First-principles data

At the DFT-HSE06 level, Ca8As5S (space group I-4) shows a near-Fermi-level density of states (DOS, window half-width ≈ 0.4 eV) of 0.407 states/eV per atom.